Calculations on Ir substituting for Ru (site 2 of 3) in La2Ru3CoGa4 (space group C222) (1 in 9) with r²SCAN yield a ΔE_sub of -1.00 eV.

With r²SCAN+rVV10, we obtain for Pt at the Si position in hexagonal chromium disilicide (1 in 18) a ΔE_sub of 1.40 eV.

With GGA-PBEsol, we obtain for Ta at the Zr position (next to 3 C) in Zr₃AlCN (space group P3̄m1, No. 164) (1 in 18) a ΔE_sub of 0.00 eV.

Calculations on Sn at the Ga position in Ir₂ZnGa (space group Fm3̄m, No. 225) (1 in 8) with mBEEF (remark: doubtful: it includes the strain energy of another functional's geometry) yield a ΔE_sub of 0.78 eV.

With GGA-PBEsol, we obtain for Cu at the Au position in Zr₂PdAu (space group P4/mmm, No. 123) (1 in 8) a ΔE_sub of 0.94 eV.

With vdW-DF3-opt2, we obtain for Pt at the Sn position in Ca₂SnO₄ (calcium orthostannate) (space group Pbam, No. 55) (1 in 4) (remark: doubtful: it includes the strain energy of another functional's geometry) a ΔE_sub of 3.45 eV.

Calculations on Zn at the Cu position (9-fold site) in KCu₃Se₂ (space group C2/m, No. 12) (1 in 18) with GGA-PBEsol yield a ΔE_sub of 0.39 eV.

Calculations on Fe substituting for Ir in ZrIrP (space group P31m) (1 in 9) with r²SCAN yield a ΔE_sub of 0.40 eV.

With r²SCAN, we obtain for Co at the Pd position in CaPdPtGe₂ (space group I4̄m2, No. 119) (1 in 5) a ΔE_sub of 0.71 eV.

With GGA-PBEsol, we obtain for P substituting for S (site 3 of 3) in Hf2PtS6 (space group P-3m1) (1 in 24) (remark: doubtful: it includes the strain energy of another functional's geometry) a ΔE_sub of 2.47 eV.

With HSE, we obtain for C substituting for O (site 2 of 2) in NaBaTa2O6 (space group C2/m) (1 in 18) a ΔE_sub of 5.47 eV.

With DFT-LDA, we obtain for Pb at the Ru position in B2 VRu (space group Pm3̄m, No. 221) (1 in 16) (remark: doubtful: it includes the strain energy of another functional's geometry) a ΔE_sub of 2.80 eV.

Calculations on Bi substituting for Sr (5-fold site) in Sr3Sn2O7 (space group Cmcm) (1 in 6) with r²SCAN yield a ΔE_sub of 6.63 eV.

With SevenNet-0 (machine-learned potential), we obtain for B substituting for C (site 3 of 3) in TaNb5C6 (space group R32) (1 in 12) a ΔE_sub of 0.78 eV.

With HSE, we obtain for Pd at the Au position in Y₅Rh₂Au (space group Fmmm, No. 69) (1 in 4) a ΔE_sub of -0.08 eV.

With r²SCAN, we obtain for As at the Sn position (9-fold site) in Ca₂NiSn₂ (space group C2/m, No. 12) (1 in 12) a ΔE_sub of -1.06 eV.

With GGA-PBEsol, we obtain for Zn at the Cd position in Mg₃CdSe₄ (space group P4̄3m, No. 215) (1 in 8) a ΔE_sub of -0.11 eV.

With MS1, we obtain for In at the Sn position in Nb₄SnC₂P (space group P6̄m2, No. 187) (1 in 4) (remark: doubtful: it includes the strain energy of another functional's geometry) a ΔE_sub of 0.02 eV.

Calculations on As substituting for S (site 2 of 4) in SnBi4S7 (space group P-3m1) (1 in 21) with optB86b-vdW (remark: doubtful: it includes the strain energy of another functional's geometry) yield a ΔE_sub of 1.48 eV.

Calculations on Cd at the Sb position in a sheet of Cu₂Sb₂S₅ (1 in 8) with DFT-LDA (remark: doubtful: it includes the strain energy of another functional's geometry) yield a ΔE_sub of 1.19 eV.

Calculations on Ga at the In position (next to 4 Au, 3 Sb and 3 Sn) in Au₄In₃SnSb₄ (space group Cm, No. 8) (1 in 9) with PET-OMat-S (machine-learned potential) yield a ΔE_sub of 0.09 eV.

Calculations on Si substituting for Ge in PdGeSe3 (space group C2/m) (1 in 6) with PET-OMat-S (machine-learned potential) (remark: doubtful: it includes the strain energy of another functional's geometry) yield a ΔE_sub of -0.48 eV.

Calculations on Sb substituting for Bi in CaBiS2Cl (space group C2/m) (1 in 6) with TM (remark: doubtful: it includes the strain energy of another functional's geometry) yield a ΔE_sub of 0.33 eV.

Calculations on Mn at the Sb position in Ag₂SnSbTe₄ (space group P2/m, No. 10) (1 in 4) with r²SCAN yield a ΔE_sub of -0.70 eV.